| Crystal | Symmetry | Functional | Result |
|---|---|---|---|
| Li4MnPdO6 | C2 | hybrid DFT (HSE06) | theoretical lowest direct bandgap 3.68 eV |
| Ba2ScUS6 | P2_1/c | r2SCAN+rVV10 | theoretical lowest direct bandgap 1.33 eV; theoretical band gap with SOC 1.13 eV |
| Cm4TiO4Se4 | C2/m | DFT (r2SCAN) | theoretical lowest direct bandgap 0.67 eV |
| CaNi2Fe(PO4)3 | Imma | hybrid DFT (HSE06) | theoretical lowest direct bandgap 3.42 eV |
| RbPbCu2F8 | I-4 | hybrid DFT (HSE06) | theoretical lowest direct bandgap 1.20 eV |
| FrReBr6 | C2/c | hybrid DFT (HSE06) | theoretical lowest direct bandgap 0.60 eV |
| RbLiReBr6 | P-31c | r2SCAN+rVV10 | theoretical lowest direct bandgap 1.89 eV; theoretical band gap with SOC 1.62 eV |
| LiPuH2Cl8 | P-1 | hybrid DFT (HSE06) | theoretical lowest direct bandgap 2.37 eV |